Formula  Space group  Theory  Result
InIrO4  P21/c  HSE06  calculated minimum direct band gap 1.34 eV
Li2Mg3PuO6  C2/m  r2SCAN  valence-band hole effective mass at an angle of 19° to the reciprocal axis c* 5.1 m0; hole effective mass along the b axis 14 m0; valence-band hole effective mass at an angle of 19° to a 24 m0
La2Pt2Cu  C2/m  r2SCAN  plasma frequency ωp 2.93 eV; r.m.s. Fermi speed 3.76 ×10⁵ m/s; ρλ 23.5 ×10⁻¹⁶ Ω m²; lowest plasma frequency ωp 2.51 eV; largest intraband plasma frequency 3.14 eV; product of bulk resistivity and mean free path (ρ0λ) along the optimal axis 20.6 ×10⁻¹⁶ Ω m²
Sr2Ag3GaGe4  P-4m2  r2SCAN  real part of the dielectric function at 633 nm 3.3; imaginary part of the dielectric function at 633 nm 16
YPd2Ag  Fm-3m  r2SCAN  real part of the dielectric function at 633 nm -0.65; imaginary part of the dielectric function at 633 nm 7.1
Li2BeSiO4  Pc  r2SCAN  principal component of the electric field gradient at the beryllium site -0.024 ×10²¹ V/m²; (Vxx − Vyy)/Vzz at the Be site 0.96; magnitude of the Be quadrupole coupling constant 0.030 MHz; max. NQR freq. (Be) 0.017 MHz; principal component of the electric field gradient at the silicon site -0.34 ×10²¹ V/m²; (Vxx − Vyy)/Vzz at the Si site 0.80
Tl3PmEr2Se6  C2/m  r²SCAN+rVV10  Er–Se nearest-neighbor distance 2.84 Å; Pm–Se nearest-neighbor distance 2.92 Å; Tl–Se nearest-neighbor distance 3.25 Å
MgGa6Sn  P4/mmm  r2SCAN  free-carrier plasma energy without interband screening 9.14 eV; energy of the lowest plasmon mode 13.55 eV; Q_LSP (−ε′/ε″) at 633 nm 2.1; percentage of solar radiation absorbed by an opaque slab 10 %; T_lum (film thickness 10 nm) 9 %; spectral width of the indefinite-permittivity range 0.00 eV
C16H20Cl2NiO10  P-1  r²SCAN+rVV10  effective density of states for holes at T = 300 K 3.3e+20 cm^-3; energy separation to the next valence band of the same spin 0.03 eV; absolute energy difference between the majority- and minority-spin VBMs 0.00 eV
Co2MnSe6  C2/m  r²SCAN+rVV10  bulk modulus B0 47 GPa
HfPt2Cu  I4/mmm  r2SCAN  calculated band gap including spin-orbit coupling 0.00 eV
Ag6BrF7  R3  r²SCAN + spin-orbit coupling  r²SCAN energy gap with spin-orbit interaction 0.10 eV
KAl(BH4)4  Fddd  r2SCAN  bulk modulus B0 10 GPa
Pd8Al2Ge  Immm  r2SCAN  plasma frequency ωp 4.69 eV; r.m.s. Fermi speed 6.02 ×10⁵ m/s; ρλ 14.2 ×10⁻¹⁶ Ω m²; lowest plasma frequency ωp 4.23 eV; largest intraband plasma frequency 4.98 eV; product of bulk resistivity and mean free path (ρ0λ) along the optimal axis 12.6 ×10⁻¹⁶ Ω m²
Cr2VS4  C2/m  r2SCAN  hole eff. mass (7° from bc-plane normal) 1.1 m0; hole effective mass along the b axis 1.1 m0; effective mass of holes at 7° to the c-axis 1.6 m0
CaCd2Cl6  R3  r²SCAN+rVV10  principal component of the electric field gradient at the calcium site 0.32 ×10²¹ V/m²; (Vxx − Vyy)/Vzz at the Ca site 0.00; magnitude of the Ca quadrupole coupling constant 0.314 MHz; max. NQR freq. (Ca) 0.067 MHz
BaSn2Bi  Cmcm  r²SCAN+rVV10  average Bader volume per Ba atom 27.0 Å3; average Bader volume per Sn atom 33.4 Å3; average Bader volume per Bi atom 37.1 Å3
YNiRh2Si2  Imma  r2SCAN  worst-axis resistivity scaling figure of merit ρ0 × λ 27.1 ×10⁻¹⁶ Ω m²
MgIn2SnAs4  I-42m  r²SCAN+rVV10  band gap pressure coefficient 90.2 meV/GPa; calculated bandgap volume deformation potential αV -5.20 eV; calculated V(∂Eg^dir/∂V) -5.20 eV; bulk modulus −V(∂P/∂V) 57.6 GPa
ScAuZnGa  F-43m  r2SCAN  Sc 3d PDOS per atom integrated over occupied states 2.1; EF-referenced center of mass of the occupied Sc 3d partial DOS -2.64 eV; Au 5d PDOS per atom integrated over occupied states 9.6; EF-referenced center of mass of the occupied Au 5d partial DOS -5.42 eV; Zn 3d PDOS per atom integrated over occupied states 10; EF-referenced center of mass of the occupied Zn 3d partial DOS -7.87 eV
CsRb2ScI6  R3  r²SCAN+rVV10  centre of gravity of the occupied I 5p states with respect to the top of the valence band -0.93 eV
AlHSe  Pnnm  r²SCAN+rVV10  hole effective mass along the b axis 1.0 m0; hole effective mass along [001] 1.6 m0; m*h,a 1.7 m0
AuNp(PO4)2  P-1  r²SCAN shifted to the HSE06 gap  refractive index at 589 nm in a direction 46° from the a axis 1.79; 589 nm refractive index for polarization 29° off the c-axis 1.95; index of refraction at 589 nm along a principal axis tilted 28° from b 2.44
Mg4Ag3Au  R-3m  r2SCAN  imaginary dielectric function ε2 (interband only) at 0.5 eV 39; imaginary dielectric function ε2 (interband only) at 0.75 eV 18; imaginary dielectric function ε2 (interband only) at 1 eV 20; imaginary dielectric function ε2 (interband only) at 1.25 eV 13; imaginary dielectric function ε2 (interband only) at 1.5 eV 15; imaginary dielectric function ε2 (interband only) at 2 eV 21